| Compound | Case | Method | Remark | Result |
|---|---|---|---|---|
| Ni-doped Σ5 (001) twist grain boundary in fcc Rh | one impurity atom per 0.72 nm² | PBEsol | the same calculation in r2SCAN missed its lab check | solute binding energy at the most stable site relative to a substitutional site in bulk Rh, negative if bound -0.18 eV |
| interfacial Ni in the Rh(111)/Ti-TiN(111) coincidence interface (Ti-terminated TiN) | on the most loosely packed Rh site, 1.00 nm²/solute, 16:13 matched surface cells, rotated 13.9°, TiN strained by -0.4%/-0.4% | r2SCAN | not checked against measurements; an idealized interface, with no sites tried inside the TiN | dopant or impurity segregation energy, bulk Rh substitutional site as zero (negative if trapped) 0.09 eV |